Calculated properties

Cl on O's site in amorphous Ga-Zn oxide (Ga:Zn = 1:2), at an O site originally bonded to Ga at 1.92 Å, Zn at 1.96 Å, Zn at 1.99 Å, Zn at 2.09 Å, Fermi level at the conduction band minimum, against ½Cl2 and ½O2 by DD-PBE0 (remark: a learned potential made the glass; not checked against measurements; one site in one model; includes a lasting rearrangement of the glass) => E_form, charge state +1 1.85 eV, E_form, charge state -1 2.00 eV
SiH3 adsorbed on Ni-terminated δ-Ni2Si(100) (axes b < a < c) precovered with 1.9 (EtCp) per nm², 1.57 nm² cell by rev-vdW-DF2 (remark: this method missed its lab check on clean surfaces) => energy of formation from SiH4(g) and H2(g) -1.03 eV
chlorine-on-oxygen substitutional defect in InGaZnO4 (amorphous), at an O site originally bonded to Ga at 1.86 Å, Zn at 1.97 Å, In at 2.21 Å, Fermi level at the conduction band minimum, against ½Cl2 and ½O2 by HSE06 hybrid DFT (remark: a learned potential made the glass; not checked against measurements; one site in one model; in a larger cell the conduction band may take its electrons; includes a lasting rearrangement of the glass) => E_form, charge state -1 3.58 eV
interstitial hydrogen near the interface between Si3N4 and Si(001), 1.6 Å into the Si from interface 2, bonded to 2 Si at charge +1, bonded to 1 Si at charge -1, Fermi level at the VBM of Si, against H2 molecules by HISS (remark: one site in one model; not checked against measurements) => E_form(q = +1) -0.32 eV, E_form(q = 0) 1.18 eV, E_form(q = -1) 2.56 eV
hafnium vacancy in amorphous Hf41Si11N48, mean over sites by r2SCAN meta-GGA (remark: not checked against measurements; a learned potential made the glass; sites were chosen for an easy hop of the host's atom) => ΔEf relative to bulk hafnium 2.71 eV
O_i defect in amorphous In-Zn oxide, cation ratio In:Zn = 1:3, at a site where it rests at charge 0 as a peroxide ion, with O bonded to Zn at 2.08 Å, In at 2.27 Å, and O bonded to Zn at 2.02 Å, Zn at 2.02 Å, Zn at 2.05 Å, Fermi level at the conduction band minimum, against ½O2 by HISS (remark: a learned potential made the glass; not checked against measurements, and a related check on crystals missed; one site in one model; includes a lasting rearrangement of the glass) => E_form, charge state -2 -1.03 eV
single N-for-O substitution in an amorphous oxide with cation composition In:Ga:Zn = 3:1:2, at an O site originally bonded to Zn at 1.93 Å, In at 2.17 Å, Zn at 2.22 Å, In at 2.26 Å, Fermi level at the conduction band minimum, against ½N2 and ½O2 by HISS (remark: a learned potential made the glass; not checked against measurements, and a related check on crystals missed; a single hole may be bound too weakly; one site in one model) => E_form, charge state 0 4.90 eV
single Cl-for-O substitution in an amorphous oxide with cation composition In:Ga:Zn = 2:1:1, at an O site originally bonded to Ga at 1.86 Å, Ga at 1.88 Å, Zn at 2.10 Å, In at 2.14 Å, Fermi level at the conduction band minimum, against ½Cl2 and ½O2 by HISS (remark: a learned potential made the glass; not checked against measurements; one site in one model) => E_form, charge state +1 3.21 eV, E_form, charge state -1 5.47 eV
CH2CC adsorbed on Al-terminated θ-CuAl2(001) by optB88-vdW//rev-vdW-DF2 (remark: the same calculation in rev-vdW-DF2 missed its lab check; the surface itself rearranges) => energy of formation from CH4(g) and H2(g) 3.56 eV
CH2OH adsorbed on Ru(0001) precovered with 1.3 (EtCp) per nm², 1.59 nm² cell by r2SCAN+rVV10//rev-vdW-DF2 (remark: the same calculation in rev-vdW-DF2 missed its lab check on clean surfaces) => formation energy relative to CH4(g), H2O(g) and H2(g) 0.80 eV
molecule of O2 occupying an interstice in an amorphous oxide of In and Ga in the atomic ratio 2:1, at a site beside a void where it rests at charge 0 as a triplet O2 molecule, with O bonded to In at 2.46 Å, and O bonded to no metal, Fermi level at the conduction band minimum, against O2 gas by r2SCAN meta-GGA (remark: a learned potential made the glass; not checked against measurements, and a related check on crystals missed; without dispersion; one site in one model) => E_form, charge state 0 1.91 eV, E_form, charge state -1 0.81 eV, E_form, charge state -2 0.23 eV
CH3C(N)NH adsorbed on Co(0001) by r2SCAN+rVV10//rev-vdW-DF2 (remark: the same calculation in rev-vdW-DF2 missed its lab check) => formation energy relative to CH4(g), NH3(g) and H2(g) 1.80 eV